formula & space group & functional & bulk modulus [GPa] \\
\hline
rhombohedral Mg$_2$TiSiO$_6$ & R3 & GGA-PBEsol & 184 \\
NiCuAl2 & P4/mmm & MACE-MPA-0 (machine-learned potential) & 147 \\
rhombohedral SnGeSb$_4$Te$_8$ & R$\bar{3}$m & rVV10 & 36 \\
orthorhombic Ga$_3$NPAs & Imm2 & PET-OMAD-S (machine-learned potential) & 94 \\